| Crystal | Space group | Theory | B0 [GPa] |
|---|---|---|---|
| AuInPt | Imma | DFT (PBEsol) | 128 |
| GeHfO6Sn | P312 | DFT (PBEsol) | 199 |
| ScZr2AgCu2Al3 | Amm2 | PET-OMAD-S (machine-learned potential) | 108 |
| InAlPSb | P-4m2 | DFT (LDA) | 64 |